Calculated properties

[r²SCAN+U] LaV0.5Pd0.5O3 (Pnma), random alloy: formation energy = -2.78 eV per atom
[r2SCAN] Y₂C₃ (#220): formation energy = -0.39 eV per atom
[r2SCAN] Zr₀.₅Ti₀.₅B₂ (#191), chemically disordered alloy: formation energy = -1.04 eV per atom
[r2SCAN] V₀.₅Sc₀.₅Ni₂Sn (#225), chemically disordered alloy: formation energy = -0.35 eV per atom
[r2SCAN] CoTa₀.₅Sn₁.₅ (#140), chemically disordered alloy: formation energy = 0.11 eV per atom
[r2SCAN] Co₂MnGe₀.₅Ga₀.₅ (#225), chemically disordered alloy: formation energy = -0.26 eV per atom
[r²SCAN+rVV10] Cd0.375Zn0.625GeAs2 (I-42d), random alloy: formation energy = -0.18 eV per atom
[r²SCAN+U] V₂SiO₄ (#62): formation energy = -2.58 eV per atom
[r²SCAN+rVV10] C₄H₂N₅NaO (#14): formation energy = -0.13 eV per atom
[r²SCAN+rVV10] Al₀.₁₁₁In₀.₈₈₉As (#216), chemically disordered alloy: formation energy = -0.38 eV per atom
[r²SCAN+rVV10] BiV (#51): formation energy = 0.05 eV per atom
[r2SCAN] brannerite-type V₂ZnO₆: formation energy = -2.33 eV per atom
[r2SCAN] Zn₀.₇₅Mg₀.₂₅SiP₂ (#122), chemically disordered alloy: formation energy = -0.42 eV per atom
[r²SCAN+rVV10] Ni₀.₂₅Pd₀.₇₅Te₂ (#164), chemically disordered alloy: formation energy = -0.32 eV per atom
[r2SCAN] Dy₁.₅Y₀.₅O₃ (#206), chemically disordered alloy: formation energy = -3.90 eV per atom
[r2SCAN] SrCuS₀.₇₆₇Te₀.₂₃₃F (#129), chemically disordered alloy: formation energy = -2.25 eV per atom